- ordered InBiSSe<sub>0.5</sub>Te<sub>1.5</sub> in Imm2, No. 44: SOGGA (remark: doubtful: it includes the strain energy of another functional's geometry) alloy formation enthalpy from the Imm2 parent compounds In<sub>4</sub>S<sub>2</sub>SeTe<sub>3</sub> and Bi<sub>4</sub>S<sub>2</sub>SeTe<sub>3</sub> 21.69 meV atom⁻¹